Au-site As (As_{Au}) in monoclinic CrMn2AuN (#3) (1 out of 6) was studied in DFT-PBEsol, where its electronic DOS in a window of about ±0.4 eV centered on the Fermi energy equals 0.872 states/eV per atom, its spin polarization ratio near the Fermi energy equals 0.52 %, its M$_{tot}$ per cell equals 2.474 μB and its largest single-site spin moment (m$_{max}$) equals 2.696 μB. rock salt InSe was studied in r²SCAN+SOC, where its electronic DOS in a window of about ±0.4 eV centered on the Fermi energy equals 0.435 states/eV per atom. PdNb$_{2}$Se$_{6}$ (C2/m) was studied in DFT-r2SCAN, where its electronic DOS in a window of about ±0.4 eV centered on the Fermi energy equals 0.186 states/eV per atom. Within DFT-r2SCAN, the neutral Co$_\text{Ni}$ defect in MgCoNi$_{2}$C (P4/mmm) (30-atom cell) is found to have an electronic DOS in a window of about ±0.4 eV centered on the Fermi energy of 0.614 states/eV per atom. Within DFT-PBEsol, Co substituting for Pd in WPdNi6 (P4/mmm) (1 in 4) is found to have an electronic DOS in a window of about ±0.4 eV centered on the Fermi energy of 1.047 states/eV per atom, a spin polarization ratio near the Fermi energy of -16.93 %, a M$_{tot}$ per cell of 3.688 μB and a largest single-site spin moment (m$_{max}$) of 1.890 μB. CuAu$_{3}$Ag$_{6}$ (C2) was studied in DFT-PBEsol (remark: doubtful: the k-mesh, or the interpolation on it, may be too coarse), where its electronic DOS in a window of about ±0.4 eV centered on the Fermi energy equals 0.263 states/eV per atom. Within DFT-PBEsol, the Al$_\text{Ga}$ defect in Ti$_{3}$MoGa$_{2}$ (P4/mmm) (1 in 8) is found to have an electronic DOS in a window of about ±0.4 eV centered on the Fermi energy of 0.714 states/eV per atom. Within r²SCAN+D3(BJ)-ATM, the Ca$_\text{Ba}$ defect (14-fold site) in Ba$_{5}$SnGe$_{2}$ (Fmmm) (1 in 20) is found to have an electronic DOS in a window of about ±0.4 eV centered on the Fermi energy of 0.391 states/eV per atom. The Ir$_\text{Ni}$ defect in ZrNi$_{2}$Si$_{2}$ (I4/mmm) (1 in 10) was studied in DFT-r2SCAN, where its electronic DOS in a window of about ±0.4 eV centered on the Fermi energy equals 0.543 states/eV per atom. W substituting for Mo (site 2 of 3) in TiMo3Ga2C2 (P3m1) (1 in 12) was studied in DFT-r2SCAN, where its electronic DOS in a window of about ±0.4 eV centered on the Fermi energy equals 0.462 states/eV per atom. The As$_\text{Si}$ defect (4-fold site) in Ba$_{2}$MgAu$_{4}$Si$_{3}$ (P-4m2) (1 in 12) was studied in DFT-r2SCAN, where its electronic DOS in a window of about ±0.4 eV centered on the Fermi energy equals 0.402 states/eV per atom. Within rev-vdW-DF2, LaPtSi$_{2}$ (Cmcm) is found to have an electronic DOS in a window of about ±0.4 eV centered on the Fermi energy of 0.373 states/eV per atom. The neutral V$_\text{Ba}$ defect in BaPd$_{2}$Al (R-3m) (52-atom cell) was studied in DFT-PBEsol, where its electronic DOS in a window of about ±0.4 eV centered on the Fermi energy equals 0.460 states/eV per atom. The As$_\text{Si}$ defect (site 1 of 2) in SrCaAuSi$_{3}$ (Fmmm) (1 in 12) was studied in AM05, where its electronic DOS in a window of about ±0.4 eV centered on the Fermi energy equals 0.253 states/eV per atom. Within DFT-r2SCAN, the Cr$_\text{Mn}$ defect in MnCu$_{2}$Ga (Fm-3m) (1 in 8) is found to have an electronic DOS in a window of about ±0.4 eV centered on the Fermi energy of 0.326 states/eV per atom, a spin polarization ratio near the Fermi energy of -7.94 %, a M$_{tot}$ per cell of 30.65 μB and a largest single-site spin moment (m$_{max}$) of 3.929 μB. Within DFT-PBEsol, the neutral V$_\text{Ge}$ defect in SrCa$_{2}$In$_{2}$Ge (Cmcm) (36-atom cell) is found to have an electronic DOS in a window of about ±0.4 eV centered on the Fermi energy of 0.528 states/eV per atom. As substituting for Si (site 2 of 2) in CaPd3Si2 (Imm2) (1 in 12) was studied in HSE12, where its electronic DOS in a window of about ±0.4 eV centered on the Fermi energy equals 0.266 states/eV per atom. Fe$_{5}$Co$_{2}$Pd$_{2}$Ni (P4/mmm) was studied in DFT-PBEsol, where its electronic DOS in a window of about ±0.4 eV centered on the Fermi energy equals 0.867 states/eV per atom, its spin polarization ratio near the Fermi energy equals -52.29 %, its Voigt–Reuss–Hill shear modulus equals 87.20 GPa, its VRH Young's modulus equals 229.6 GPa, its C$_{11}$ equals 329.9 GPa and its C$_{12}$ equals 108.0 GPa. Mn$_{2}$Co$_{4}$ZnIn (P4/mmm) was studied in OFR2, where its electronic DOS in a window of about ±0.4 eV centered on the Fermi energy equals 1.067 states/eV per atom, its spin polarization ratio near the Fermi energy equals 12.25 % and its largest single-site spin moment (m$_{max}$) equals 3.002 μB. IrNi$_{5}$Cu$_{2}$ (Immm) was studied in v2-sregTM, where its electronic DOS in a window of about ±0.4 eV centered on the Fermi energy equals 1.272 states/eV per atom, its spin polarization ratio near the Fermi energy equals -21.02 % and its largest single-site spin moment (m$_{max}$) equals 0.324 μB. Within DFT (LDA), N substituting for C (site 6 of 6) in GeSi3C3Sn (P1) (1 in 12) is found to have an electronic DOS in a window of about ±0.4 eV centered on the Fermi energy of 0.157 states/eV per atom. Within AM05, Pt substituting for Co (next to 7 Co, 6 Ge and 1 Ni) in Co5Ni2Ge4 (P3m1) (1 in 15) is found to have an electronic DOS in a window of about ±0.4 eV centered on the Fermi energy of 0.911 states/eV per atom, a spin polarization ratio near the Fermi energy of -30.72 % and a largest single-site spin moment (m$_{max}$) of 1.421 μB. Pd$_{3}$Au$_{3}$Ag$_{3}$In$_{5}$Sn (R3) was studied in DFT-HSE06, where its electronic DOS in a window of about ±0.4 eV centered on the Fermi energy equals 0.321 states/eV per atom. The neutral Se$_\text{Pt}$ defect (site 2 of 2) in Zr$_{2}$Pt$_{3}$Se$_{10}$ (P-3m1) (45-atom cell) was studied in rVV10, where its electronic DOS in a window of about ±0.4 eV centered on the Fermi energy equals 0.227 states/eV per atom.